Task: estimate the ωB97X-D3(BJ) result for gaseous SeCl(OSiMe3)⁻ (doublet, anion of: chloro(trimethylsiloxo)selenium).
Answer: interatomic distance d(Se-Cl) 2.555 Å, interatomic distance d(Se-O) 1.912 Å and Cl–Se–O interatomic angle 159 deg